First-principles data

DFT-r2SCAN predicts that rhombohedral CaCo6Ga12 (space group R-3m) has a total magnetic moment per atom of 0.00 μ_B/atom. r2SCAN+U predicts that Li2CuRhF8 (space group Cmmm) has a total magnetic moment per atom of 0.00 μ_B/atom. DFT-r2SCAN predicts that tetragonal ScHfRh (space group P4/nmm) has a total magnetic moment per atom of 0.23 μ_B/atom. DFT-r2SCAN predicts that monoclinic La8CoNi2Rh (space group P2/m) has a total magnetic moment per atom of 0.03 μ_B/atom. r2SCAN+rVV10 gives monoclinic AgCl2 (space group C2/m) a total magnetic moment per atom of 0.00 μ_B/atom. DFT-r2SCAN gives tetragonal TiNi4Pt3 (space group I4/mmm) a total magnetic moment per atom of 0.10 μ_B/atom. r2SCAN+rVV10 predicts that orthorhombic CsRb2PuCl5 (space group Immm) has a total magnetic moment per atom of 0.66 μ_B/atom. DFT-r2SCAN gives monoclinic CeNiNpS4 (space group P2_1/m) a total magnetic moment per atom of 0.00 μ_B/atom. DFT-r2SCAN gives tetragonal MoMn2Pd9 (space group P4/mmm) a total magnetic moment per atom of 0.00 μ_B/atom. DFT-r2SCAN predicts that monoclinic La6Au2S (space group P2_1/c) has a total magnetic moment per atom of 0.17 μ_B/atom. r2SCAN+rVV10 gives orthorhombic CsPu2Br5 (space group Immm) a total magnetic moment per atom of 1.50 μ_B/atom. DFT-r2SCAN predicts that rhombohedral Rb7N12Se (space group R-3) has a total magnetic moment per atom of 0.25 μ_B/atom. DFT-r2SCAN gives VNi9Ge2 (space group P4/mmm) a total magnetic moment per atom of 0.00 μ_B/atom. DFT-r2SCAN gives V2Ga (space group Pnma) a total magnetic moment per atom of 0.04 μ_B/atom. DFT-r2SCAN gives orthorhombic LiMnNp2O8 (space group Cmmm) a total magnetic moment per atom of 0.00 μ_B/atom. DFT-r2SCAN gives rhombohedral Sc3Zr2 (space group R-3m) a total magnetic moment per atom of 0.00 μ_B/atom. r2SCAN+U gives monoclinic CsVP2O7 (space group P2_1/c) a total magnetic moment per atom of 0.18 μ_B/atom. r2SCAN+U predicts that rhombohedral Ag7FeF12 (space group R-3) has a total magnetic moment per atom of 0.15 μ_B/atom. DFT-r2SCAN gives rhombohedral Cu6RhF12 (space group R-3) a total magnetic moment per atom of 0.16 μ_B/atom. DFT-r2SCAN gives rhombohedral Y3Mg2 (space group R-3c) a total magnetic moment per atom of 0.24 μ_B/atom. DFT-r2SCAN predicts that trigonal LiPtF6 (space group P-31c) has a total magnetic moment per atom of 0.12 μ_B/atom. DFT-r2SCAN gives tetragonal Zr2VAl (space group P4/mmm) a total magnetic moment per atom of 0.47 μ_B/atom. DFT-r2SCAN gives hexagonal Y4Co16B3C (space group P-6m2) a total magnetic moment per atom of 0.72 μ_B/atom. r2SCAN+U gives γs-Li2FeSiO4 a total magnetic moment per atom of 0.00 μ_B/atom. r2SCAN+U predicts that rhombohedral Na4Sc3MoO8 (space group R-3m) has a total magnetic moment per atom of 0.00 μ_B/atom. DFT-r2SCAN gives tetragonal BaFe2AsP (space group I4mm) a total magnetic moment per atom of 0.00 μ_B/atom. DFT-r2SCAN predicts that orthorhombic EuH2 (space group Pnma) has a total magnetic moment per atom of 2.33 μ_B/atom. DFT-r2SCAN gives monoclinic Rb5IrO6 (space group C2/m) a total magnetic moment per atom of 0.17 μ_B/atom. r2SCAN+rVV10 gives C7H7Cl2CuNO (space group P-1) a total magnetic moment per atom of 0.05 μ_B/atom. r2SCAN+rVV10 predicts that monoclinic K2Sc2PuS6 (space group C2/m) has a total magnetic moment per atom of 0.36 μ_B/atom. r2SCAN+rVV10 gives monoclinic Na2UTiTe4 (space group P2/m) a total magnetic moment per atom of 0.50 μ_B/atom. DFT-r2SCAN gives monoclinic Rh2Pt6Cu (space group C2/m) a total magnetic moment per atom of 0.36 μ_B/atom.